Computed values

* LiTl3Ga2I6 (C2/m): r2SCAN+rVV10 calculated smallest direct band-gap energy E$_g$,dir 2.14 eV, calculated band gap in the presence of spin-orbit coupling 1.85 eV
* Ti6Ir5Ga (C2/m): r2SCAN net spin moment 0.00 μB per atom
* Ti4AlCO2 (P63/mmc): r2SCAN hyperbolic spectral bandwidth Δ(ħω) 0.00 eV, mean interband ε″ (800–2500 nm) 36
* AcNiF$_6$ (No. 12): r2SCAN+U VBM offset between the two spin channels 0.91 eV, opposite-spin conduction band edge above the CBM 1.48 eV